We ran r2SCAN+rVV10 shifted to the HSE06 gap on As2Cs3Lu (space group Ibam) and found that its calculated absorption threshold measured from the band-gap energy is 0.53 eV, its absorption threshold for vertical transitions at α = 10 μm⁻¹ is 2.48 eV, its direct-transition absorption coefficient α(589 nm) is 2.0 per μm and its theoretical maximum power conversion efficiency of a 0.5 μm thick solar cell from direct absorption is 16.5 %.